DFT results

[PBE0-D3(BJ)//ωB97X-D3(BJ)] dissociative ionization of gaseous NbCl4(NCO) into NbCl3(NCO) + Cl⁺ + 2 e⁻ by electron impact (remark: not checked against measurements): reaction threshold energy from thermochemistry at 0 K = 15.97 eV